DFT results

one adsorbed molybdenum atom at a step with a triangular microfacet (B type) on the (0001) surface of osmium was studied in transition-state theory on PBEsol with r2SCAN+rVV10's prefactor (remark: the same calculation in r2SCAN+rVV10 missed its lab check on barriers; the prefactor is assumed, and may be tenfold off), where its per-path rate constant for interlayer exchange down the step at 25 °C equals 8e-07 s⁻¹, its per-path rate constant for interlayer exchange down the step at 100 °C equals 0.0044 s⁻¹, its per-path rate constant for interlayer exchange down the step at 250 °C equals 80 s⁻¹ and its per-path rate constant for interlayer exchange down the step at 400 °C equals 18000 s⁻¹.
Within transition-state theory on PBEsol with r2SCAN+rVV10's prefactor, one adsorbed tin atom at a step with a triangular microfacet (B type) on the (111) surface of gold (remark: the same calculation in r2SCAN+rVV10 missed its lab check on barriers; the prefactor is assumed, and may be tenfold off) is found to have a per-path rate constant for interlayer exchange down the step at 25 °C of 1.6e+10 s⁻¹ and a per-path rate constant for interlayer exchange down the step at 100 °C of 4.2e+10 s⁻¹.
Within transition-state theory on PBEsol, a single adatom of Ag at a step of type A (square microfacet) on Zr(0001) (remark: the same calculation in r2SCAN+rVV10 missed its lab check on barriers; the prefactor is assumed, and may be tenfold off) is found to have a per-path rate constant for interlayer exchange down the step at 25 °C of 1.5e+06 s⁻¹, a per-path rate constant for interlayer exchange down the step at 100 °C of 2.3e+07 s⁻¹, a per-path rate constant for interlayer exchange down the step at 250 °C of 5.4e+08 s⁻¹ and a per-path rate constant for interlayer exchange down the step at 400 °C of 3.1e+09 s⁻¹.
Within transition-state theory on RPBE with PBEsol's prefactor, a single Nb adatom at a B step (with a triangular microfacet) of Pt(111) (remark: the same calculation in r2SCAN+rVV10 missed its lab check on barriers; the adatom is metastable, as it's lower once it enters or rearranges the surface; the program warned about an electronic state; the prefactor is assumed, and may be tenfold off) is found to have a per-path rate constant for interlayer exchange down the step at 25 °C of 9.9e+10 s⁻¹.
a single adatom of In at a step of type A (square microfacet) on Hf(0001) was studied in transition-state theory on PBEsol (remark: the same calculation in r2SCAN+rVV10 missed its lab check on barriers; the prefactor is assumed, and may be tenfold off), where its per-path rate constant for interlayer exchange down the step at 25 °C equals 15000 s⁻¹, its per-path rate constant for interlayer exchange down the step at 100 °C equals 650000 s⁻¹, its per-path rate constant for interlayer exchange down the step at 250 °C equals 4.8e+07 s⁻¹ and its per-path rate constant for interlayer exchange down the step at 400 °C equals 5.2e+08 s⁻¹.